## a free-standing (100) film of 6 cation layers cut from monoclinic (P21/c) ZrO2, with 1 NH3 taken up on each face per 28 Å² cell
one-shot HSE06 on r2SCAN+rVV10 orbitals and geometries results
remark: this method missed its lab check; sensitive to the arrangement of H; the k-mesh can miss a band edge
bulk-referenced ionization potential (average of the two surfaces): 6.57 eV

## a free-standing (110) film of 8 cation layers cut from monoclinic (P21/c) Hf0.5Zr0.5O2, Hf and Zr in alternate planes, with 4 H2O taken up on each face per 38 Å² cell
one-shot HSE06 on r2SCAN+rVV10 orbitals and geometries results
remark: not checked against measurements; some molecules are loosely bound and turn easily; sensitive to the arrangement of H; the k-mesh can miss a band edge
ionisation potential referenced to the higher of the two faces' vacuum levels: 7.56 eV
ionization potential (IP) at the face with the lower vacuum level: 7.44 eV
electron affinity (E_vac − E_C), higher-E_vac face: 1.86 eV
electron affinity χ at the face with the lower vacuum level: 1.74 eV
calculated bandgap energy (counting any surface states): 5.70 eV

## a free-standing (101) film of 2 cation layers cut from tetragonal (P42/nmc) HfO2, indexed on a 3.6 × 3.6 × 5.2 Å cell, with 4 H2O taken up on each face per 45 Å² cell
one-shot HSE06 on r2SCAN+rVV10 orbitals and geometries results
remark: not checked against measurements; it may have no barrier to the lower form; sensitive to the arrangement of H; only metastable; the k-mesh can miss a band edge
ionisation energy I (mean of top and bottom faces): 6.68 eV
EA (average of both surfaces): 0.99 eV
calculated bandgap energy (counting any surface states): 5.69 eV

## a free-standing (112) film of 2 cation layers cut from anatase (I41/amd) TiO2, bare
HSE06 on r2SCAN+rVV10 geometries results
remark: not checked against measurements; the film left that phase as it relaxed, and what it became depends on the search; the k-mesh can miss a band edge
ionisation energy I (mean of top and bottom faces): 9.39 eV
EA (average of both surfaces): 4.17 eV
calculated bandgap energy (counting any surface states): 5.21 eV